Computed values

compound  symmetry  case  method  remark  result
B1 In1 Zr3  Pm$\bar{3}$m  neutral boron vacancy (VB), 35-atom cell  DFT-PBEsol  -  DOS within ~0.4 eV of E$_F$ 0.719 states/eV per atom
Ta3Nb5N8  P-6m2  C substituting for N (site 1 of 4), 4.17% C  DFT-PBEsol  -  DOS within ~0.4 eV of E$_F$ 0.224 states/eV per atom
L12 NbRu$_3$  Pm$\bar{3}$m  silver dopant on a niobium site (AgNb), 1 in 8  r2SCAN+rVV10  doubtful  energy of substitution 3.33 eV
ilmenite-type zinc metastannate  R$\bar{3}$  (10$\bar{1}$1) surface plane, 4.4 Å film  DFT-HSE06  -  average nearest-neighbor distance 1.924 angstrom; extent of the slab's atomic coordinates along the surface normal 4.373 angstrom; shortest nearest-neighbor distance 1.875 angstrom
Mg2Pb2SnS5  R-3m  (11-20) surface, 3.9 Å film  DFT-r2SCAN  doubtful: it includes the strain energy of another functional's geometry  E$_{surf}$ 0.18 J m⁻²
Ir3 Mo1 Zr4  I4/mmm  -  vdW-DF2  -  DOS within ~0.4 eV of E$_F$ 0.528 states/eV per atom
Co1 Cu2 Pt2  R$\bar{3}$m  (10$\bar{1}$1) surface plane, 9.2 Å film  EAM (force field)  -  E$_{surf}$ 2.45 J m⁻²
Y5S6  C2/m  -  PET-MAD-S 1.6 (machine-learned potential)  -  E$_{form}$ -2.40 eV per atom
Ba2 Sn1 Te3  C2/c  -  DFT (LDA)  doubtful: it includes the strain energy of another functional's geometry  E$_{form}$ -1.22 eV per atom
Al2 Cu3 Pt2  R3m  (11$\bar{2}$0) surface plane, 6.9 Å film  DFT (LDA)  -  E$_{vac}$ − E$_F$ 4.66 eV
N1 Ti1 V1  P4/nmm  (100) surface plane, 7.5 Å film  rVV10  -  DOS within ~0.2 eV of E$_F$ 0.775 states/eV per atom
Ag1 Au2  Fddd  indium dopant on a silver site (InAg), 1 in 8  r2SCAN+rVV10  -  DOS within ~0.4 eV of E$_F$ 0.266 states/eV per atom
Ti2FeCoSb2  I-42d  neutral Sb vacancy, 24-atom cell, from the pure elements  DFT-r2SCAN  doubtful  E$_{form}$ 4.93 eV
Ir1 Ni1 O6 Sr2  I4/m  (100) surface plane, 8.2 Å film  DFT-PBEsol  -  E$_{surf}$ 1.16 J m⁻²
Mg1 Mo1 O6 Sc2  R3  bismuth dopant on a magnesium site (BiMg), 1 in 4  DFT-r2SCAN  -  calculated widest band gap in the vicinity of the Fermi level 0.512 eV; calculated occupied-unoccupied gap 0.479 eV
GaNbO4  C2/m  Zn substituting for Ga, 16.7% Zn  DD-r2SCANH  -  calculated widest band gap in the vicinity of the Fermi level 3.080 eV; calculated occupied-unoccupied gap 3.052 eV; cell spin magnetic moment 1 μ_B; maximum atom-resolved spin moment 0.804 μ_B
Al1 Au4 Ti4 Tl3  P$\bar{4}$3m  -  DFT-HSE06  -  volumetric mass density 10.96 g/cm3; average nearest-neighbor distance 2.667 angstrom; lattice parameter along the a axis 6.261 angstrom; average nearest-neighbor distance around Al (CN = 4) 2.574 angstrom; average nearest-neighbor distance around Tl (CN = 4) 2.760 angstrom
Pd4 Pt2 Sc7 Ta1 Zn2  Cm  middle pair  DFT-HSE06  -  DOS within ~0.4 eV of E$_F$ 0.522 states/eV per atom
Br6 Cs1 Ge1 Sb1  P312  (11$\bar{2}$0) surface plane, 3.6 Å film  DFT-PBEsol  -  VBM depth below vacuum 6.00 eV
In3 Pd12 W1  P4/mmm  -  rVV10  -  DOS within ~0.4 eV of E$_F$ 0.545 states/eV per atom
Au3 Ni2 Pd1 Sn6  P$\bar{3}$m1  (10$\bar{1}$0) surface plane, 10.7 Å film  DFT-HSE06  -  calculated band gap E$_g$ 0.00 eV
B2 Ta3  P4/mbm  vanadium dopant on a tantalum site (12-fold site), 1 in 18  r2SCAN+D3(BJ)  -  DOS within ~0.4 eV of E$_F$ 0.268 states/eV per atom
calcium metagermanate (CaGeO$_3$)  C2/c  (001) surface plane, 5.4 Å film  DFT (LDA)  -  VBM depth below vacuum 6.23 eV
In3 Te3 Y10  P$\bar{6}$2m  neutral indium vacancy (VIn), 32-atom cell, from the pure elements  DFT-r2SCAN  -  E$_{form}$ 3.08 eV
Li1 Se2 Tl1 Zn1  C2/m  (110) surface plane, 11.6 Å film  DFT-r2SCAN  -  E$_{vac}$ − E$_{CBM}$ 3.44 eV
Cd1 Hg1 S1 Se1  Pmn2$_1$  (100) surface plane, 10.6 Å film  DFT-r2SCAN  -  VBM depth below vacuum 5.93 eV
Mg3Rh2Zn4  C2/m  (100) surface, 4.2 Å film  HSE12s  -  DOS within ~0.2 eV of E$_F$ 0.454 states/eV per atom
Au4 Ca3 Sr1  P4/mmm  neutral calcium self-interstitial (Ca$_{i}$), 32-atom cell  HSEsol  -  DOS within ~0.4 eV of E$_F$ 0.534 states/eV per atom
As3 Ga2 In6 N5  P3m1  neutral oxygen interstitial defect (O$_{i}$), 48-atom cell  BEEF-vdW  doubtful: the cells may differ in a second way, such as a distortion that only some of them made, so their differences needn't come from the stated change  DOS within ~0.4 eV of E$_F$ 0.117 states/eV per atom
C1 Ga1 Mo2  -  slab model of the (10$\bar{1}$0) surface, about 8 Å thick  vdW-DF3-opt1  -  DOS within ~0.2 eV of E$_F$ 0.828 states/eV per atom
K1 Nb1 O9 Rb2 Ta2  P3m1  -  DFT-PBEsol  -  ⟨ε$_∞$⟩ 5.518; directionally averaged long-wavelength refractive index 2.349; birefringence Δn (n$_e$ − n$_o$) -0.050
indium bismuthide (InBi)  P4/nmm  -  HSE12s  -  DOS within ~0.4 eV of E$_F$ 0.255 states/eV per atom